Computed values

According to r²SCAN+rVV10, tetragonal Cr5B3(101) on tetragonal AlGaAs2(112) [zincblende (110)] has a shortest distance across of 2.05 Å and an interface dipole of 0.259 eV. According to r²SCAN+rVV10, C49 ZrSi2(010) on cubic LiCl(100) has a shortest distance across of 2.68 Å and an interface dipole of 0.927 eV. At the r²SCAN+rVV10 level, Cmcm Pd3S(001) on Pna21 ZnSiN2(010) shows a shortest distance across of 2.15 Å and an interface dipole of -0.513 eV. According to r²SCAN+rVV10, Fm-3m Au(111) on Pnma SnS(100) has a shortest distance across of 2.70 Å and an interface dipole of 0.889 eV. According to r²SCAN+rVV10, C2/m Pt3Si(11-1) on Fm-3m CaS(100) has a shortest distance across of 2.41 Å and an interface dipole of 2.22 eV. According to r²SCAN+rVV10, tetragonal Nb5Si3(110) on rock-salt LiI(110) has a shortest distance across of 2.86 Å and an interface dipole of 1.24 eV. At the r²SCAN+rVV10 level, P-31m Ta2N(10-10) on P21/m ZrSe3(001) shows a shortest distance across of 2.51 Å and an interface dipole of -0.570 eV. At the r²SCAN+rVV10 level, fcc Ag(111) on rhombohedral InF3(0001) shows a shortest distance across of 2.28 Å and an interface dipole of -1.66 eV. According to r²SCAN+rVV10, bcc W(110) on zircon-type TaBO4(110) has a shortest distance across of 2.00 Å and an interface dipole of -0.170 eV. According to r²SCAN+rVV10, hexagonal MnAs(10-10) on cubic SrTiO3(110), coincidence cell 4 has a shortest distance across of 1.88 Å and an interface dipole of 0.977 eV. According to r²SCAN+rVV10, orthorhombic PtSi(100) on hexagonal GaN(10-10) has a shortest distance across of 1.74 Å and an interface dipole of 0.453 eV. According to r²SCAN+rVV10, tetragonal TaAs(103) on cubic ZnS(110), coincidence cell 2 has a shortest distance across of 2.44 Å and an interface dipole of 0.0327 eV.